DFT-r2SCAN predicts that an O atom (bonded to 2 In and 2 Ga; to 1 In and 2 Ga without the defect; 3.03 Å from the defect) at interstitial H (charge -1; as H on metal; nearest metals Ga at 1.5 Å, In at 2.3 Å, Ga at 2.3 Å, Ga at 3.5 Å and Ga at 3.5 Å) in amorphous indium-gallium oxide (1:5 In:Ga) (remark: not checked against measurements; a learned potential made the glass; usually not the lowest form at this charge; includes a lasting rearrangement of the glass; without the cell's charged background, about 0.2 eV higher per unit of positive charge; with the core hole its sign may differ) has an O 1s binding energy shift in the initial-state approximation, relative to the O mean in the pristine film of -0.25 eV and an initial-state O 1s core-level binding energy shift relative to the same atom in the defect-free structure of 0.16 eV. DFT-r2SCAN gives an O atom (bonded to 2 In and 2 Zn; to 3 In and 1 Zn without the defect; 2.26 Å from the defect) at an O vacancy with one H 4.6 Å away (charge +1; as H on metal; the missing O was bonded to 1 In and 3 Zn; the metals nearest to the vacant site are Zn at 1.9 Å, Zn at 2.3 Å, In at 2.6 Å, Zn at 2.9 Å and Ga at 3.2 Å) in amorphous InGaZnO4 (cooled at 270 K/ps) (remark: not checked against measurements; a learned potential made the glass; includes a lasting rearrangement of the glass; without the cell's charged background, about 0.2 eV higher per unit of positive charge; with the core hole its sign may differ) an O 1s binding energy shift in the initial-state approximation, relative to the O mean in the pristine film of 0.49 eV and an initial-state O 1s core-level binding energy shift relative to the same atom in the defect-free structure of 0.60 eV.